Calculated properties

formula	symmetry	functional	result	experiment
infinite-layer SrCuO2	P4/mmm	r²SCAN+rVV10	ΔH_f -1.99 eV per atom	-
Li2CaSiS4	I-42m	r²SCANh	mean atomic volume 19.3 Å³ per atom	-
tetragonal F9NpU	#89	r²SCAN	volumetric mass density 8.09 g cm⁻³; energy relative to competing phases 96 meV per atom; cohesive energy 5.40 eV per atom	-
anatase TiO2	I41/amd	GGA-PBE	ΔH_f -3.05 eV per atom	formation enthalpy -939.7 kJ/mol, or -3.246 eV/atom (anatase, 298 K)